First-principles data

crystal  symmetry  case  theory  VBM depth below vacuum [eV]
Al2GaSb2As(100) surface  Imm2  slab thickness = 10.7 Å  HSE06@PBE  5.24